* amorphous SiO2 with 4.1 OH/nm², band of the bend of OH bonded to Si (mixed with the Si-O stretch of OH bonded to Si; the lower in wavenumber of 2 such; 2 modes per cell) at the reacting site after the step O-H* + SiMe3Cl → O-SiMe3* + HCl, cell area 1.5 nm²: PBEsol (remark: not checked against measurements; one small patch, and a learned potential made the glass; the product may have lower forms; rough, from few k-points) per-cell infrared absorption intensity summed over x and y in the surface plane 690 km/mol